First-principles data

crystal	symmetry	case	functional	remark	computed narrowing of the energy gap E$_g$ [eV]	valence band maximum relative to that of the perfect crystal [eV]	E$_{CBM}$ − E$_{CBM}$(perfect crystal) [eV]
CdTe	F-43m	intrinsic stacking fault on (111), under 2% tensile biaxial strain in the plane, repeated every 52 Å	TASK on r2SCAN geometries	not checked against measurements; a shift away from the gap comes only from the repetition	-0.013	-0.005	0.008